Simulation summary

formula; space group; system; method; remark; result; experiment
Cd2Ge3O8; C2/m; +1.2% uniaxial strain along [100]; DFT-HSE06; -; calculated energy band gap 3.51 eV; -
tetragonal Y2CoPdC; P4/mmm, no. 123; ε_biax = -1% in the (001) plane; BEEF-vdW; -; "density of electronic states g(E) within roughly 0.2 eV on either side of the Fermi level 0.507 states/eV per atom; energy relative to the unstrained structure 2.970 meV atom⁻¹; average in-plane stress (tensile positive) -2.603 GPa"; -
tetragonal SrSc2HfO6; P4/mmm, no. 123; -; DFT-r2SCAN; -; calculated energy band gap 2.05 eV; -
orthorhombic CdZr3S; Cmcm, no. 63; -; MACE-MPA-0 (machine-learned potential); without LO-TO splitting; highest Γ-point phonon frequency 336 cm^-1; -
monoclinic Se; C2/m, no. 12; external pressure of 8 GPa; RPA@r²SCAN; doubtful: it includes the strain energy of another functional's geometry; enthalpy relative to the R-3m phase 56.43 meV atom⁻¹; -
orthorhombic GeSeTe; Immm, no. 71; external pressure of 3 GPa; rVV10; -; density of electronic states g(E) within roughly 0.2 eV on either side of the Fermi level 0.395 states/eV per atom; -
rhombohedral H4MnBi3NS6; R3, no. 146; -; DFT-r2SCAN; doubtful; mh* (harmonic average over directions) 1.932 mₑ; -
triclinic Ga2Si4O11; P-1, no. 2; -; MACE-MPA-0+D3(BJ) (machine-learned potential); without LO-TO splitting; highest Γ-point phonon frequency 1073 cm^-1; -
orthorhombic LiNaAl2Se4; Pmm2, no. 25; -; M06-SX; -; calculated energy band gap 3.04 eV; -
tetragonal KAuH3; I4/mmm, no. 139; -; PET-OMat-S (machine-learned potential); -; "C44 8.63 GPa; Hill-averaged Poisson ratio 0.226; longitudinal wave velocity of the polycrystalline aggregate 2.245 km s⁻¹; vt (polycrystal) 1.336 km s⁻¹; elastic Debye temperature θD 177.7 K"; -
triclinic CuWO4; -; -; WC; -; density of electronic states g(E) within roughly 0.4 eV on either side of the Fermi level 0.395 states/eV per atom; -
CsOsF6; R-3m; -0.5% uniaxial strain along [1-100]; DFT-PBEsol; -; net spin moment 0.38 μB/atom; -
tetragonal Ni9GaGe2; P4/mmm, no. 123; -; DFT-r2SCAN; -; "a 3.536 Å; length of lattice vector c 10.61 Å; volumetric mass density 9.301 g/cc; average nearest-neighbor distance ⟨dNN⟩ 2.491 Å"; -
HfZr3O8; R-3m; -; DFT-r2SCAN; -; heat of formation -3.70 eV per atom; -
cubic Ni2GeO4; Fd-3m, no. 227; external pressure of 2.5 GPa; TASK; -; highest spin magnetic moment among all atomic sites 1.718 μB; Ni2GeO4 (spinel, Fd-3m) at ambient pressure: ordered moment 2.2 μB (for Ni, neutron diffraction)
rhombohedral InB3N4; R3m, no. 160; -; DFT-PBEsol; -; volume 7.9 Å³ per atom; -